N-doped ZnSe (10^15.87 cm⁻³) grown at 1000 °C with an anion share of 1 was studied in VASP (PBEsol with hybrid band edges) (remark: in holes, at the solubility limit), where its doping limit in cm⁻³ (log10) equals 15.56.

Within r2SCAN, CaRhF₅ in C2/c, no. 15 is found to have a mean atomic volume of 14.8 Å³/atom.

the Pd₂PtSn₃ (0001) surface in P6₃/mmc, no. 194 was studied in RPBE, where its RPBE Ead(CH₃) equals 0.51 eV, its carbon adsorption energy calculated with the RPBE functional equals 2.96 eV and its difference in adsorption energy (C minus CH₃) calculated with the RPBE functional equals 2.45 eV.

Within VASP (PBEsol with hybrid band edges), annealed B-doped Si (B content 10^19.8 cm⁻³, growth temperature 1000 °C, hydrogen pressure during growth 10^−2 bar, annealing temperature 375 °C) is found to have a log₁₀ of the hole density in cm⁻³ of 19.80, an acceptor level above the valence band maximum of 0.0274 eV and a supersaturation expressed as a chemical potential difference of 0.108 eV.

the Ba₂AuO₂Br (011) surface in Immm, no. 71 was studied in r2SCAN+rVV10, where its specific surface energy equals 0.47 J m-2.

the HgCdO₂ (10-10) surface in P6₃/mmc, no. 194 was studied in r2SCAN+rVV10, where its semilocal IP equals 5.91 eV and its E_vac − E_CBM (semilocal DFT) equals 5.04 eV.

Within RPBE, the OsRh₂Ir₂ (105) surface in I4/mmm, no. 139 is found to have a nitrogen adsorption energy calculated with the RPBE functional of -0.32 eV, an oxygen adsorption energy calculated with the RPBE functional of 0.45 eV and a RPBE adsorption energy difference E_ads(N) − E_ads(O) of -0.77 eV.

Within HSE06, Li₃YSb₂ in P-3m1, no. 164 is found to have a calculated bandgap energy of 0.15 eV.

MgIn₂Te₂O₁₀ in P4₂/mnm, no. 136 was studied in HSE06+D3, where its calculated smallest direct band-gap energy Eg,dir equals 2.95 eV, its ρ equals 6.43 g/cc and its energy above the convex hull of competing phases equals 29 meV/atom.

Within r2SCAN+rVV10, bismuth zinc titanate in I4mm, no. 107 is found to have a mean atomic volume of 13.1 Å³/atom.

Within r2SCAN+rVV10, Tl₂TeI₄ in I4/mmm, no. 139 is found to have a mean atomic volume of 41.2 Å³/atom.

BaAuAl in P6₃/mmc, no. 194 was studied in r2SCAN+rVV10 (remark: the magnetic order is undecided), where its total magnetic moment per atom equals 0.00 μ_B/atom.

A lithium-for-beryllium substitution in MgBeSe₂ in Pna2₁, no. 33 was studied in the study of a defect (r2SCAN+rVV10, against HSE06's band edges, with one trapped carrier's self-interaction removed), where its ΔEf of the defect at midgap under optimal growth conditions for its formation equals -0.30 eV.

Pb2Sn(PO4)2 in C2/c was studied in r2SCAN, where its me* equals 0.94 mₑ.

Within the study of a defect (r2SCAN, against HSE06's band edges), hydrogen at an interstitial site in lithium aluminum nitride in Ia-3, no. 206 is found to have a formation energy of H_i⁺ at the VBM of -0.63 eV and a ΔEf of the defect at midgap under optimal growth conditions for its formation of 1.45 eV.

Within PBEsol, the GaIn₃Sb₄ system at a strain level of −0.5 percent is found to have a formation energy relative to the binaries of 10.3 meV/atom.

Ga₂HfI₆ in P2₁/c, no. 14 was studied in HSE06, where its calculated smallest direct band-gap energy Eg,dir equals 2.35 eV.

Within r2SCAN+rVV10, CsCl-type YbRh is found to have a ΔEf of -0.71 eV/atom.

Within r2SCAN, RbNi2As2 in I4/mmm is found to have a total magnetic moment per atom of 0.00 μ_B/atom.

Si(001) + 2 Cl + 2 Ge (structure 318636) was studied in our DFT code (PBEsol), where its E_rel (start = 0) equals -1.19 eV.

Within r2SCAN+rVV10, the Sn₄As₃ (10-14) surface in R-3m, no. 166 is found to have a specific surface energy of 0.57 J m-2.

Within DD-r2SCANH with spin-orbit coupling, CdI in P-3m1, no. 164 is found to have a bandgap difference (lowest direct − fundamental, DD-r2SCANH) of 0.00 eV.

Li2PbO3 in C2/c was studied in r2SCAN+rVV10, where its ΔEf equals -1.63 eV/atom.

CsLiWO4 in P21/c was studied in r2SCAN, where its ρ equals 4.81 g/cc, its energy above the convex hull of competing phases equals 12 meV/atom and its cohesive energy equals 5.50 eV/atom.